Calculated properties

With r²SCAN, we obtain for Y₃Pd₈Au (R3m) an interband contribution to ε2 at 0.5 eV of 67, an interband contribution to ε2 at 0.75 eV of 56, an interband contribution to ε2 at 1 eV of 42, an interband contribution to ε2 at 1.25 eV of 34, an interband contribution to ε2 at 1.5 eV of 23 and an interband contribution to ε2 at 2 eV of 21.